Calculations on an O atom (bonded to 2 In and 2 Zn; 3.62 Å from the defect) at interstitial H (charge +1; as a hydroxyl; nearest metals In at 2.4 Å, In at 2.6 Å, Ga at 3.0 Å, In at 3.1 Å and In at 3.3 Å) in amorphous indium gallium zinc oxide with an atomic ratio of In:Ga:Zn = 3:2:1 with LAK on r²SCAN geometries (remark: such values missed their lab check; a learned potential made the glass; the sign means little, as η is near 1) yield a ¹⁷O C_Q of 1.44 MHz. With DFT (r2SCAN), we obtain for an O atom (bonded to 3 In and 1 Zn; 2.99 Å from the defect) at an O vacancy holding one H (charge +1; as H on metal; the missing O was bonded to 3 In; nearest metals In at 2.0 Å, In at 2.3 Å, In at 2.4 Å, In at 3.1 Å and In at 3.2 Å) in a-In-Zn-O (cation ratio In:Zn = 2:1) (remark: such values missed their lab check; a learned potential made the glass; the structure isn't a minimum in HSE06; the sign means little, as η is near 1) a ¹⁷O C_Q of 3.47 MHz and a ηQ of 0.91. With HSE06 on r²SCAN geometries, we obtain for an O atom (bonded to 4 Zn; 3.81 Å from the defect) at interstitial H (charge +1; as a hydroxyl; nearest metals Zn at 2.3 Å, Zn at 2.5 Å, Ga at 2.6 Å, Zn at 2.8 Å and Zn at 2.9 Å) in a-Ga-Zn-O (cation ratio Ga:Zn = 1:2) (remark: such values missed their lab check; a learned potential made the glass) a ¹⁷O C_Q of 3.90 MHz. Calculations on an O atom (of a hydroxyl; neighbours Ga at 2.21 Å (which has 5 O), In at 2.22 Å (5 O), In at 2.32 Å (5 O); H at 0.979 Å; 0.98 Å from the defect) at an O vacancy holding two H (charge +2; as one H on metal and a hydroxyl; the missing O was bonded to 3 In; nearest metals In at 2.1 Å, In at 2.1 Å, In at 2.2 Å, In at 3.0 Å and In at 3.5 Å) in amorphous In-Ga-Zn oxide (In:Ga:Zn = 4:1:1) with HSE06 on r²SCAN geometries (remark: such values missed their lab check; a learned potential made the glass; the structure isn't a minimum in HSE06) yield a ¹⁷O C_Q of -5.30 MHz and a ηQ of 0.64. With LAK on r²SCAN geometries, we obtain for an O atom (bonded to 1 In and 2 Ga; 3.47 Å from the defect) at interstitial H (charge -1; as a hydroxyl; nearest metals Ga at 2.4 Å, In at 2.5 Å, In at 2.6 Å, Ga at 2.6 Å and Ga at 2.8 Å) in amorphous In-Ga oxide (In:Ga = 1:1) (remark: such values missed their lab check; a learned potential made the glass; it may ionize in a larger cell; metals trap two of the electrons, and in HSE06 such forms are almost never as stable as charge +1; includes a lasting rearrangement of the glass) a ¹⁷O C_Q of 4.50 MHz. Calculations on an O atom (bonded to 2 In and 1 Ga; 3.54 Å from the defect) at interstitial H (charge -1; as H on metal; nearest metals In at 1.9 Å, In at 1.9 Å, Ga at 3.2 Å, Ga at 3.3 Å and Ga at 3.3 Å) in amorphous In-Ga-Zn oxide (In:Ga:Zn = 3:1:1) with DFT (r2SCAN) (remark: such values missed their lab check; a learned potential made the glass; usually not the lowest form at this charge) yield a ¹⁷O C_Q of 5.19 MHz and a ηQ of 0.14. Calculations on an O atom (bonded to 3 In and 1 Ga at 2.08 to 2.29 Å) in a-In-Ga-O (cation ratio In:Ga = 3:1) (quenched structure 5, no defects) with LAK on r²SCAN geometries (remark: such values missed their lab check; a learned potential made the glass) yield a ¹⁷O C_Q of -2.91 MHz. Calculations on an O atom (bonded to 1 Ga and 2 Zn; 3.37 Å from the defect) at an O vacancy (charge 0; the missing O was bonded to 1 Ga and 2 Zn; nearest metals Ga at 1.5 Å, Zn at 1.5 Å, Zn at 1.8 Å, Ga at 3.1 Å and Zn at 3.2 Å) in amorphous Ga-Zn oxide (Ga:Zn = 1:5) with HSE06 on r²SCAN geometries (remark: such values missed their lab check; a learned potential made the glass) yield a ¹⁷O C_Q of 4.94 MHz. With DFT (r2SCAN), we obtain for an O atom (bonded to 3 Ga and 1 Zn; 3.25 Å from the defect) at an O vacancy holding two H (charge +2; as one H on metal and a hydroxyl; the missing O was bonded to 3 Ga; nearest metals Ga at 1.9 Å, Ga at 2.0 Å, Ga at 2.1 Å, Zn at 3.0 Å and Ga at 3.1 Å) in amorphous Ga-Zn oxide (Ga:Zn = 5:1) (remark: such values missed their lab check; a learned potential made the glass) a ¹⁷O C_Q of 2.88 MHz and a ηQ of 0.22. With HSE06 on r²SCAN geometries, we obtain for an O atom (bonded to 1 In and 2 Ga; to 2 Ga without the defect; 3.53 Å from the defect) at an O vacancy (charge +2; the missing O was bonded to 1 In and 2 Ga; nearest metals Ga at 2.5 Å, In at 2.7 Å, In at 3.4 Å, Ga at 3.6 Å and Ga at 3.7 Å) in a-In-Ga-O (cation ratio In:Ga = 1:5) (remark: such values missed their lab check; a learned potential made the glass; includes a lasting rearrangement of the glass) a ¹⁷O C_Q of 5.33 MHz. Calculations on an O atom (bonded to 3 Ga; 3.62 Å from the defect) at an O vacancy (charge +2; the missing O was bonded to 3 Ga; nearest metals Ga at 2.3 Å, Ga at 2.3 Å, Ga at 2.5 Å, Ga at 3.1 Å and Ga at 3.1 Å) in amorphous Ga2O3 with DFT (r2SCAN) (remark: such values missed their lab check; a learned potential made the glass) yield a ¹⁷O C_Q of 3.42 MHz and a ηQ of 0.24. With r²SCAN with semicore states, we obtain for an O atom (bonded to 2 Ga and 2 Zn at 1.88 to 2.26 Å) in a-Ga-Zn-O (cation ratio Ga:Zn = 2:1) (quenched structure 4, no defects) (remark: such values missed their lab check; a learned potential made the glass) a ¹⁷O C_Q of 1.95 MHz. With r²SCAN with semicore states, we obtain for an O atom (bonded to 4 In at 2.06 to 2.46 Å) in a-In-Zn-O (cation ratio In:Zn = 5:1) (quenched structure 5, no defects) (remark: such values missed their lab check; a learned potential made the glass) a ¹⁷O C_Q of -3.23 MHz. Calculations on an O atom (bonded to 2 In and 1 Ga; 3.35 Å from the defect) at an O vacancy with one H 2.4 Å away (charge -1; as H on metal; the missing O was bonded to 2 Ga and 1 Zn; the metals nearest to the vacant site are Zn at 1.4 Å, Ga at 1.4 Å, Ga at 2.0 Å, Zn at 3.4 Å and Zn at 3.7 Å) in amorphous InGaZnO4 (cooled at 3 K/ps) with HSE06 on r²SCAN geometries (remark: such values missed their lab check; a learned potential made the glass; it may ionize in a larger cell; metals trap two of the electrons, and in HSE06 such forms are almost never as stable as charge +1) yield a ¹⁷O C_Q of 3.64 MHz. Calculations on an O atom (bonded to 3 In and 1 Ga; 2.51 Å from the defect) at an O vacancy holding two H (charge +2; as one H on metal and a hydroxyl; the missing O was bonded to 1 In and 2 Ga; nearest metals Ga at 1.9 Å, In at 2.1 Å, Ga at 2.5 Å, In at 3.1 Å and Ga at 3.5 Å) in amorphous indium gallium zinc oxide with an atomic ratio of In:Ga:Zn = 2:3:1 with HSE06 on r²SCAN geometries (remark: such values missed their lab check; a learned potential made the glass) yield a ¹⁷O C_Q of -1.71 MHz. With r²SCAN with semicore states, we obtain for an O atom (bonded to 3 Ga at 1.83 to 1.93 Å) in a-Ga-Zn-O (cation ratio Ga:Zn = 1:1) (quenched structure 7, no defects) (remark: such values missed their lab check; a learned potential made the glass) a ¹⁷O C_Q of 5.75 MHz.